Calculated properties

Within HSE, Hf on Zr's site next to Ti on Zr's site in monoclinic ZrO2 [P21/c] (charge -1, spin 1/2, about C1 symmetry, nucleus: O with 3 Zr at 2.14 to 2.25 Å and 1 Ti at 2.20 Å, 2.2 Å from the atom with the most spin) is found to have a ¹⁷O principal hyperfine coupling constant (smallest in magnitude) of -0.53 MHz, a ¹⁷O A-tensor eigenvalue of intermediate magnitude of 3.59 MHz, a ¹⁷O principal hyperfine coupling constant (largest in magnitude) of 3.77 MHz and a core spin-polarisation contribution to A_iso(¹⁷O) of 0.01 MHz. Within HSE, the Ti–N complex (Ti(Hf)–N(i)) in monoclinic hafnium dioxide [P21/c] (charge 0, spin 1/2, about C1 symmetry, nucleus: O with 3 Hf at 2.05 to 2.09 Å, 3.17 Å from the atom with the most spin) (remark: this charge is never the stable one) is found to have a ¹⁷O principal hyperfine coupling constant (smallest in magnitude) of -3.55 MHz, a ¹⁷O A-tensor eigenvalue of intermediate magnitude of -3.83 MHz, a ¹⁷O principal hyperfine coupling constant (largest in magnitude) of -17.4 MHz and a core spin-polarisation contribution to A_iso(¹⁷O) of 3.62 MHz. Within HSE, Hf-site vanadium in hafnon (hafnium orthosilicate) (charge -2, spin 3/2, about C2v symmetry, nucleus: O with 1 Si at 1.59 Å and 1 Hf at 2.00 Å, 2.74 Å from the atom with the most spin, mean of 2 alike) is found to have a ¹⁷O principal hyperfine coupling constant (smallest in magnitude) of -4.80 MHz, a ¹⁷O A-tensor eigenvalue of intermediate magnitude of -4.80 MHz, a ¹⁷O principal hyperfine coupling constant (largest in magnitude) of -7.64 MHz and a core spin-polarisation contribution to A_iso(¹⁷O) of 0.35 MHz. N on O's site next to interstitial Cu in alpha-Al2O3 [R-3c] (charge -1, spin 1/2, about C1 symmetry, nucleus: O with 4 Al at 1.85 to 2.00 Å, 1.9 Å from the atom with the most spin) was studied in HSE (remark: this charge is never the stable one), where its ¹⁷O principal hyperfine coupling constant (smallest in magnitude) equals -31.0 MHz, its ¹⁷O A-tensor eigenvalue of intermediate magnitude equals -31.1 MHz, its ¹⁷O principal hyperfine coupling constant (largest in magnitude) equals -38.2 MHz and its core spin-polarisation contribution to A_iso(¹⁷O) equals 1.09 MHz. Within HSE, the Cl–N complex (Cl(O)–N(O)) in β-gallia [C2/m] (charge +1, spin 1/2, on the O site with 3 Ga at a mean 1.91 Å and the O site with 3 Ga at a mean 1.87 Å, about C1 symmetry, nucleus: O with 3 Ga at 1.84 to 1.97 Å, 2.67 Å from the atom with the most spin) is found to have a ¹⁷O principal hyperfine coupling constant (smallest in magnitude) of -12.2 MHz, a ¹⁷O A-tensor eigenvalue of intermediate magnitude of -12.3 MHz, a ¹⁷O principal hyperfine coupling constant (largest in magnitude) of -41.1 MHz and a core spin-polarisation contribution to A_iso(¹⁷O) of 7.81 MHz. Within HSE, Y-site Zr (Zr(Y)) in C-type yttrium(III) oxide (charge 0, spin 1/2, on the Y site with 6 O at a mean 2.28 Å, about C3 symmetry, nucleus: O with 1 Zr at 2.17 Å and 3 Y at 2.26 to 2.32 Å, 2.17 Å from the atom with the most spin, mean of 3 alike) is found to have a ¹⁷O principal hyperfine coupling constant (smallest in magnitude) of -2.83 MHz, a ¹⁷O A-tensor eigenvalue of intermediate magnitude of -2.95 MHz, a ¹⁷O principal hyperfine coupling constant (largest in magnitude) of -13.8 MHz and a core spin-polarisation contribution to A_iso(¹⁷O) of 1.86 MHz.